First-principles data

Within PBEsol, cubic PbTiO$_{3}$ (Pm$\bar{3}$m) (starting from the Pm-3m structure) is found to have an energy relative to the P4mm structure of 16.01 meV/atom.
SnSi$_{2}$Ge$_{3}$ (P3m1) (+1% [0001] uniaxial strain) was studied in GFN1-xTB (tight binding), where its volume equals 24.7 Å³ per atom.